1. orthorhombic GaMgO4Sc [Imma]: DFT (PBEsol) (remark: doubtful) hole effective mass (harmonic mean over directions) 1.093 m₀
2. monoclinic HgMg2O6Zn3 [C2]: BEEF-vdW hole effective mass (harmonic mean over directions) 1.141 m₀
3. monoclinic Ge4MgSe5 [C2/m]: DFT (r2SCAN) hole effective mass (harmonic mean over directions) 0.090 m₀
4. trigonal NaRbSb2Zn2 [P-3m1]: DFT (PBEsol) hole effective mass (harmonic mean over directions) 0.103 m₀, G_Hill 20.18 GPa, VRH-averaged elastic modulus E 48.89 GPa, c11 96.05 GPa, c12 28.67 GPa
5. triclinic AsAu2InSe4 [P1]: DFT (r2SCAN) hole effective mass (harmonic mean over directions) 1.057 m₀, G_Hill 7.26 GPa, VRH-averaged elastic modulus E 19.02 GPa, Poisson's ratio (Voigt–Reuss–Hill average) 0.310, polycrystalline longitudinal sound velocity 2.014 km/s
6. rhombohedral cesium dichlorobromide (CsBrCl2) [R-3m]: LDA (VWN) hole effective mass (harmonic mean over directions) 1.921 m₀
7. orthorhombic BeHgSe3Zn [Imm2]: TASK hole effective mass (harmonic mean over directions) 0.325 m₀
8. KNaHgTe2 [I-4m2]: WC hole effective mass (harmonic mean over directions) 0.096 m₀, G_Hill 7.81 GPa, VRH-averaged elastic modulus E 21.02 GPa, c11 44.90 GPa, c12 9.47 GPa
9. NaKO [R3m]: DFT (PBEsol) (remark: doubtful) hole effective mass (harmonic mean over directions) 4.295 m₀
10. tetragonal BaBr3Cs [I4/mcm]: hybrid DFT (HSE06) (remark: doubtful) hole effective mass (harmonic mean over directions) 1.812 m₀
11. rock-salt sodium bromide [Fm-3m], uniaxial [110] strain of +2%, laterally clamped: DFT (LDA) hole effective mass (harmonic mean over directions) 0.986 m₀, ΔE vs. the undeformed cell 1.372 meV per atom, uniaxial stress (tension positive) 0.858 GPa
12. Cs2K2ZnBi2 [R-3m]: DFT (r2SCAN) hole effective mass (harmonic mean over directions) 1.363 m₀
13. rhombohedral Cl4CuLi3 [R3m]: DFT (LDA) hole effective mass (harmonic mean over directions) 1.318 m₀, G_Hill 7.11 GPa, VRH-averaged elastic modulus E 20.13 GPa, c11 54.17 GPa, c12 37.33 GPa
14. BeCd3STe3 [P3m1]: DFT (r2SCAN) hole effective mass (harmonic mean over directions) 0.292 m₀
15. KBiW2O8 [I-4]: TASK hole effective mass (harmonic mean over directions) 2.095 m₀
16. monoclinic calcium pyrovanadate (Ca2V2O7) [C2/m]: DFT (r2SCAN) (remark: doubtful) hole effective mass (harmonic mean over directions) 3.784 m₀
17. rhombohedral AlN2Sc [R3m]: mBJ (remark: doubtful) hole effective mass (harmonic mean over directions) 3.382 m₀
18. CsNa4H5 [C2/m]: DFT (PBEsol) hole effective mass (harmonic mean over directions) 1.262 m₀, G_Hill 12.16 GPa, VRH-averaged elastic modulus E 28.70 GPa, highest zone-center phonon frequency of the computed cell 953.5 cm^-1, Poisson's ratio (Voigt–Reuss–Hill average) 0.180, polycrystalline longitudinal sound velocity 3.828 km/s
19. trigonal KSTl [P3m1]: DFT (PBEsol) hole effective mass (harmonic mean over directions) 1.034 m₀, G_Hill 8.90 GPa, VRH-averaged elastic modulus E 23.08 GPa, c11 32.25 GPa, c12 11.04 GPa
20. orthorhombic Cd2MgTe4Zn [Amm2]: DFT (r2SCAN) hole effective mass (harmonic mean over directions) 0.276 m₀
21. trigonal K2S3SeTa2 [P3m1]: WC hole effective mass (harmonic mean over directions) 0.478 m₀
22. BaPbSe2 [P63/mmc]: DFT (LDA) hole effective mass (harmonic mean over directions) 0.520 m₀, G_Hill 24.49 GPa, VRH-averaged elastic modulus E 63.15 GPa, c11 70.31 GPa, c12 35.80 GPa
23. hexagonal AlHPRb [P63mc]: DFT (LDA) hole effective mass (harmonic mean over directions) 0.783 m₀, G_Hill 27.92 GPa, VRH-averaged elastic modulus E 69.38 GPa, c11 93.88 GPa, c12 37.93 GPa
24. monoclinic AgGaP2Se6 [C2]: HLE17 hole effective mass (harmonic mean over directions) 0.825 m₀
25. cubic AuCl3CsK3 [Pm-3m]: DFT (PBEsol) (remark: doubtful) hole effective mass (harmonic mean over directions) 6.299 m₀
26. Mg2V2O7 [C2/m]: AM05 hole effective mass (harmonic mean over directions) 2.236 m₀
27. tetragonal HfS4Sr2 [I4/mmm]: r²SCAN+rVV10 hole effective mass (harmonic mean over directions) 0.786 m₀, optical transition energy (median) 5.261 eV
28. monoclinic AlF2O6ScSe2 [Pm]: DFT (r2SCAN) (remark: doubtful) hole effective mass (harmonic mean over directions) 2.137 m₀
29. RbAuF6 [R-3]: DFT (LDA) hole effective mass (harmonic mean over directions) 4.420 m₀
30. trigonal GaIn6N8Y [P3m1]: DFT (r2SCAN) hole effective mass (harmonic mean over directions) 0.320 m₀
31. orthorhombic C6PbSi5 [Pmm2]: GLLB-SC hole effective mass (harmonic mean over directions) 0.725 m₀
32. orthorhombic N2NbTa [Pmm2]: DFT (r2SCAN) (remark: doubtful) hole effective mass (harmonic mean over directions) 0.193 m₀